First-principles data

## mixed OH- and H-terminated Si(100)-(2×1), one of each on every dimer, OH all on one side of the dimer row, reaction O-H* + O-MoO2Cl* → (O)2MoO2* + HCl (later ligand exchange; following O-H* + MoO2Cl2 → O-MoO2Cl* + HCl; the grafted Mo is bonded to one O of the surface), periodic surface cell, 1.18 nm²
r²SCAN+rVV10 results
r(Mo-O), bond formed, in the product geometry: 1.88 Å

## glassy Si2N2O, reaction Si-O + H2O → Si-OH + H-O of one molecule with one Si-O bond, attack at the Si of one SiO3N1 unit, 1.63 Å bond picked for low saddle-point energy, leaving O shared by 2 Si with a bridging angle of 120°
PBE0-D3(BJ) on r²SCAN+rVV10 geometries results
remark: a learned potential made the glass
calculated E_g(Γ) before the molecule arrives: 5.91 eV
calculated cell bandgap at the Γ point with the molecule adjacent, prior to reaction: 5.90 eV

## InGaZnO4 [P2/m, No. 10], Hg_Ga center, Ga and Zn ordered in rows, charge 0, spin 1/2, about Cs symmetry, nucleus: O with 1 Ga at 1.93 Å, 2 Zn at 2.07 Å and 1 Hg at 2.18 Å, with the most spin
r²SCAN on HSE06 geometries results
remark: in a test radical the isotropic part was over 25% off the all-electron value
¹⁷O hyperfine coupling (A_xx + A_yy + A_zz)/3: -46.9 MHz
electron–nuclear dipolar coupling constant T for ¹⁷O (A∥ = A_iso + 2T): -36.5 MHz

## Σ7 (0001) twist grain boundary in hcp Zr
r2SCAN meta-GGA results
remark: r2SCAN puts another bulk phase lower
distance from the center of the largest interstitial hole to the nearest nucleus: 2.30 Å

## clean Ru(0001) surface, reaction Ru(EtCp)(NC4H4) → Ru(EtCp)* + NC4H4* (Ru(EtCp)(NC4H4) = (ethylcyclopentadienyl)(pyrrolyl)ruthenium) at a full inhibitor layer of (dimethylamino)trimethylsilane (bound by SiMe3(NMe2) → SiC5H14N* + ½ H2; 1.9 per nm²), less one molecule per cell,, at a gas pressure of 10 Pa, in a 1.57 nm² simulation cell
transition-state theory on rev-vdW-DF2//r²SCAN+rVV10 results
remark: not checked against measurements; from a constrained structure, not a true saddle; the product can fall back, so it assumes a further step that takes 1 s; with estimated vibrations
log10 of the site-normalised net rate (s⁻¹) at 150 °C, parallel reactions not considered: -0.5
log10 of the site-normalised net rate (s⁻¹) at 250 °C, parallel reactions not considered: -0.3
log10 of the site-normalised net rate (s⁻¹) at 350 °C, parallel reactions not considered: -0.1

## the gas-phase dissociative ionization e⁻ + SiHMe2 → SiMe2 + H⁺ + 2 e⁻
PBE0-D3(BJ)//ωB97X-D3(BJ) results
remark: not checked against measurements
thermochemical onset at 0 K: 16.53 eV

## dissociative ionization of gaseous COBr into CO + Br⁺ + 2 e⁻ by electron impact
PBE0-D3(BJ)//ωB97X-D3(BJ) results
remark: not checked against measurements
thermochemical onset at 0 K: 11.97 eV

## α-cristobalite SiO2(101) surface with 4.9 Si-CH3 groups per nm², surface Si atom (bonded to 3 O, and to F of the adsorbate; 2.3 Å below the adsorbate-free surface's top heavy atom) beside reacted XeF2 (split into CH3FXe (with CH3 from the slab, with no bond to the surface) and F (on Si)), adsorbed at a surface density of 0.61 × 10¹⁴ per cm²
PBEsol ΔSCF on r²SCAN+rVV10 geometries results
remark: its lab check passed, but had no case like this; other products may be lower
Si 2p3/2 core-level binding energy (CLBE, from the surface's pre-adsorption vacuum level, aligned to one measured peak): 107.89 eV
ΔBE(Si 2p3/2) vs. the substrate peak: 0.67 eV

## reaction Ir(EtCp)(chd)* → Ir(cyclo[CH2CHCHCHCHCH])(EtCp)* + H* on Ir(211), chd: 1,3-cyclohexadiene
rev-vdW-DF2 results
remark: this method puts whole depositions too far uphill
reaction energy relative to isolated adsorbed species, without coadsorbate interactions: -1.30 eV

## fluorinated monoclinic HfO2(-111), with 18.3 F per nm², one impact of a neutral 35 eV Ar atom, incident along the normal, aimed at a point 0.1 Å from the middle of the widest gap between the top atoms, on a line that passes 1.73 Å from F 1.0 Å above the top and 1.85 Å from F 0.3 Å above the top, slab at 0 K, at the moment of the greatest force on the projectile
PBEsol on r²SCAN geometries results
remark: not checked against measurements; one trajectory, not a mean
potential energy U, with U = 0 for the slab at rest and the projectile infinitely far away: 24.37 eV

## reaction cyclo[CH(SiI3)CHCHCHCH]* → cyclo[CH(SiI2)CHCHCHCH]* + I* on Si-terminated C49-TiSi2(021) (axes a < c < b)
r²SCAN+rVV10//rev-vdW-DF2 results
remark: the same calculation in rev-vdW-DF2 missed its lab check
E_TS − E_IS, with the adsorbed reactant as initial state: 0.60 eV
apparent activation barrier, referenced to the gas-phase reactant: -0.93 eV

## two-atom system of uncharged La and Bi in free space, energies in the center-of-mass system, collision at zero impact parameter, lowest state found
scalar-relativistic Hartree-Fock results
remark: not checked against measurements; lacks spin-orbit coupling, which matters here
distance of closest approach at 1 eV: 2.502 Å
distance of closest approach at 3 eV: 2.310 Å
distance of closest approach at 10 eV: 2.031 Å
distance of closest approach at 30 eV: 1.728 Å
distance of closest approach at 100 eV: 1.373 Å

## asymmetric 44.4° grain boundary (1 -11 5)/(-1 -1 1) (Σ21) in fluorite PtAl2
DFT (PBEsol) results
remark: not checked against measurements
γ_GB: 0.75 J m⁻²

## the reaction Mo((CH3)3CNH)(NH)* → Mo((CH3)3CN)(NH)* + H* on Mo/N-terminated β-Mo2N(001)
harmonic transition-state theory on rev-vdW-DF2 results
remark: this method missed its lab check on barriers; the program warned about an electronic state; the barrier may be too low, as DFT didn't follow the whole path
log10 of the reverse rate constant in s⁻¹ at 300 °C, per site at unit coverages: 2.0

## clean Al(111) surface, surface Al atom (bonded to 8 Al, and to 2 O of the adsorbate; 0.2 Å above the adsorbate-free surface's top heavy atom) beside reacted O2 (split into 2 × O (on Al)), adsorbed at a surface density of 0.91 × 10¹⁴ per cm²
RPBE ΔSCF on r²SCAN+rVV10 geometries results
remark: its lab check passed, but had no case like this; other products may be lower
Al 2p3/2 binding energy (referenced to the Fermi level, calibrated to one measured line): 73.58 eV
ΔBE(Al 2p3/2) vs. the substrate peak: 0.94 eV

## amorphous In-Ga-Zn oxide (In:Ga:Zn = 4:1:1), O atom (of those within 4 Å) whose 1s level changes most at an O vacancy (charge +2)
HSE06 ΔSCF on r²SCAN geometries results
remark: not checked against measurements; a learned potential made the glass; without the cell's charged background, about 0.2 eV higher per unit of positive charge; some sites include a lasting rearrangement of the glass
O 1s BE shift vs. the defect-free film's O mean (average of 16 sites): 0.43 eV
E_b(O 1s, lowest of 16 sites) − E_b(O 1s, defect-free film mean): -0.29 eV
XPS binding-energy shift of O 1s from the oxygen average in the defect-free film (highest value among 16 sites): 0.86 eV
average O 1s BE shift for the 3 sites with 2 In and 1 Ga nearest neighbors (vs. the O mean in the defect-free film): 0.51 eV
average O 1s chemical shift for oxygen bonded to 2 In, 1 Ga and 1 Zn (3 sites, relative to the mean oxygen binding energy in the defect-free film): 0.75 eV
O 1s core-level shift (CLS) averaged over the 3 sites with 3 In as bonded neighbours and referenced to the mean O binding energy in the defect-free film: 0.08 eV